DFT results

crystal & symmetry & case & functional & result \\
\hline
sodium lithium vanadium oxide (NaLi2V6O12) & P-3, no. 147 & - & PBE+U & largest local magnetic moment (spin contribution) 1.500 μ_B \\
hafnium titanium tantalum oxide (HfTi2TaO8) & Cmmm, no. 65 & - & DFT-PBE & largest local magnetic moment (spin contribution) 0.310 μ_B \\
CoNi2TeO6 & R3 & +3% biaxial strain in the (0001) plane, other dimensions held & DFT-PBE & largest local magnetic moment (spin contribution) 2.524 μ_B; strain energy 21.26 meV per atom; mean in-plane stress σ∥ (positive = tensile) 10.27 GPa \\
cerium silver copper germanide (CeAgCuGe2) & I-4m2, no. 119 & ε_biax = -1% in the (001) plane & DFT-PBE & largest local magnetic moment (spin contribution) 0.650 μ_B; strain energy 1.538 meV per atom; mean in-plane stress σ∥ (positive = tensile) -1.334 GPa \\